Simulation summary

With DFT-r2SCAN, we obtain for InP (F-43m) with Pb on 1.56% of the In sites (3.1×10²⁰ cm⁻³) (periodic array of neutral dopants, at the undoped r2SCAN+rVV10 lattice, no spin-orbit coupling) (remark: not checked against measurements) a calculated mean energy of the majority-spin Pb s level in the gap (above the valence band edge) of 1.03 eV, a calculated bottom of the majority-spin Pb s level in the gap (above the valence band edge) of 0.95 eV, a calculated top of the majority-spin Pb s level in the gap (above the valence band edge) of 1.08 eV, a filling of the majority-spin Pb s level in the gap of 95 % and a share on Pb of the majority-spin Pb s level in the gap of 26 %.
With TASK on r2SCAN geometries, we obtain for In2O3 (cubic, Ia-3) with a substitutional Pb content of 9.5×10²⁰/cm³ (3.12% of In lattice sites) (charge-neutral periodic doping, site bonded to 6 oxygen atoms, cell fixed to the undoped r2SCAN lattice, dopant site symmetry 2, no spin-orbit interaction) (remark: not checked against measurements; another form is close in energy, and other methods may prefer it; its carriers are neither clearly free nor bound) a calculated mean energy of the majority-spin Pb s level in the gap (above the valence band edge) of 2.61 eV, a calculated bottom of the majority-spin Pb s level in the gap (above the valence band edge) of 2.45 eV, a calculated top of the majority-spin Pb s level in the gap (above the valence band edge) of 2.69 eV, a filling of the majority-spin Pb s level in the gap of 93 % and a share on Pb of the majority-spin Pb s level in the gap of 34 %.